Computed values

compound; case; method; remark; bond dissociation energy (BDE) at 0 K [eV]
the gas-phase dissociation Cu(CO)2 → Cu(CO) + CO; -; ωB97M-V//ωB97X-D3(BJ); not checked against measurements; 1.00
reaction SeCl(NH₂)(g) → SeCl(g) + NH₂(g); -; CCSD(T)//ωB97X-D3(BJ); not checked against measurements; 2.59
cleavage of the GeHBr–H bond in gas-phase GeH₂Br; -; CCSD(T)//ωB97X-D3(BJ); not checked against measurements; 1.92
the gas-phase dissociation ZnH(OMe) → ZnH + OCH3; -; ωB97M-V//ωB97X-D3(BJ); not checked against measurements; 3.65
reaction La(SH)₃(g) → La(SH)₂(g) + SH(g); -; CCSD(T)//ωB97X-D3(BJ); not checked against measurements; 4.05
gas-phase dissociation Te(vinyl)Cl → TeCl + C2H3; -; CCSD(T)//ωB97X-D3(BJ); not checked against measurements; 2.60
gas-phase dissociation Zn(OH)(acac) → Zn(acac) + OH; acac: acetylacetonato; PBE0-D3(BJ)//ωB97X-D3(BJ); not checked against measurements; 4.06
cleavage of the ReF₅–F bond in gas-phase ReF₆; -; CCSD(T)//ωB97X-D3(BJ); "not checked against measurements; some of this molecule's thresholds have a large triples correction"; 3.87
cleavage of the Rh(OH)–F bond in gas-phase RhF(OH); -; r²SCAN-D4//ωB97X-D3(BJ); not checked against measurements; 4.55
gas-phase dissociation Ni(CO)2(PMe3) → Ni(CO)(PMe3) + CO; -; PBE0-D3(BJ)//ωB97X-D3(BJ); not checked against measurements; 1.58
the gas-phase dissociation InFI2 → InI2 + F; -; CCSD(T)//ωB97X-D3(BJ); not checked against measurements; 4.50
gas-phase dissociation InMe(OiPr) → In(OiPr) + CH3; -; PBE0-D3(BJ)//ωB97X-D3(BJ); not checked against measurements; 0.68
cleavage of the TeBr–Br bond in gas-phase TeBr₂; -; r²SCAN-D4//ωB97X-D3(BJ); not checked against measurements; 2.09
gas-phase dissociation BF3(NCMe) → BF2(NCMe) + F; NCMe: acetonitrile; B2GP-PLYP-D3(BJ)//ωB97X-D3(BJ); not checked against measurements; 5.90
gas-phase dissociation BH3(py) → BH2(py) + H; py: pyridine; CCSD(T)//ωB97X-D3(BJ); not checked against measurements; 3.02
reaction La(SH)₂(g) → La(SH)(g) + SH(g); -; PBE0-D3(BJ)//ωB97X-D3(BJ); not checked against measurements; 3.79